{"formula": "NiGeO3", "sg": "R-3", "xc": "PET-OMat corrected by r²SCAN", "thermal expansion anisotropy (α_max − α_min along the cell axes) from 300 K to 1200 K in MD with a DFT-corrected potential [ppm/°C]": 2.9, "abs(mean αL) over 300–1200 K [ppm/°C]": 10.2}
{"formula": "calcite-type VBO3", "sg": "R-3c, No. 167", "xc": "PET-OMat corrected by r²SCAN", "thermal expansion anisotropy (α_max − α_min along the cell axes) from 300 K to 1200 K in MD with a DFT-corrected potential [ppm/°C]": 9.1, "abs(mean αL) over 300–1200 K [ppm/°C]": 9.0}
{"formula": "popovite (Cu5O2(AsO4)2)", "xc": "PET-OMat corrected by r²SCAN", "thermal expansion anisotropy (α_max − α_min along the cell axes) from 300 K to 1200 K in MD with a DFT-corrected potential [ppm/°C]": 10.7, "abs(mean αL) over 300–1200 K [ppm/°C]": 13.3}